We ran HSE06 hybrid DFT on CaSiSr (space group #189) and found that its calculated electronic band gap is 0.24 eV.
We ran r²SCAN+rVV10 on Br₂Cl₂CsGeTl (space group #107) and found that its volume is 32.9 A^3/atom.
We ran r2SCAN meta-GGA on iridium-193 Mössbauer spectra of Al₂IrMn₂PtTi₂ (space group #115) and found that its iridium isomer shift referenced to metallic iridium is 1.16 mm/s.
When AuPdZn₄ (space group #12) is calculated with r2SCAN meta-GGA, the Pd 4d partial density of states at the Fermi level per eV per Pd atom is 0.15, the Au 5d partial density of states at the Fermi level per eV per Au atom is 0.054 and the Zn 3d partial density of states at the Fermi level per eV per Zn atom is 0.006.